Task: estimate the a mean-field microkinetic model on optB88-vdW//rev-vdW-DF2 (worse than guessing on published processes) result for two-step (AB) thermal ALD of Ir on single-crystal Ir(111), A = IrCl(CO)$_3$, B = CH$_3$CH(CH$_3$)OH (doses: 10 Pa for 2 s then 100 Pa for 10 s, with 5 s purges) (remark: this model missed its lab check; the model has no sink for the precursor's carbon, so any that stays limits growth; unlimited, CVD-like growth from an endless supply of gas, with solid C favoured).
Answer: net Ir GPC at 300 °C 33 atoms/nm² and net Ir GPC at 400 °C 1800 atoms/nm²

Q: What does a mean-field microkinetic model on rev-vdW-DF2 (worse than guessing on published processes) give for thermal IrSi ALD on IrSi(011) (Si termination, b < a < c) with IrH(PF$_3$)$_4$ as the precursor and SiHCl$_3$ followed by H$_2$ as co-reactants (doses: 10 Pa for 2 s then 100 Pa for 10 s then 100 Pa for 10 s, with 5 s purges) (remark: this model missed its lab check; growth from the precursor alone may be false; some by-products' volatility is assumed; saturation is unsure, as dense layers rebuild the surface; no growth of IrSi, with solid IrP2 favoured; that may be false, as this functional puts deposition too far uphill)?
A: The net Ir GPC at 100 °C is 0.00 atoms/nm² and the net Si GPC at 100 °C is 0.00 atoms/nm².